Simulation summary

compound	case	method	remark	mean energy of the 2nd-lowest spin-majority Hf d-like level in the CB above the VB edge [eV]	lower edge of the second-lowest majority-spin Hf d resonance in the conduction band relative to the valence band maximum [eV]	top of the second-lowest spin-majority Hf d sub-band lying in the conduction band relative to the valence band maximum [eV]	filling fraction of the second-lowest Hf d level in the conduction band for the majority spin [%]	share on Hf of the second-lowest majority-spin Hf d level in the conduction band [%]
Hf-doped GaAs (F-43m, 6.25% of Ga sites substituted, 1.4×10²¹ cm⁻³)	neutral dopants arranged periodically, fixed undoped r2SCAN cell, without spin-orbit interaction	HSE06 on r2SCAN geometries	not checked against measurements	1.97	1.97	1.97	0.0	65